Simulation summary

C11H7ClN4O (P-1) / HSE06 / computed direct gap Eg^dir: 3.34 eV / computed band gap in the presence of spin-orbit coupling: 3.30 eV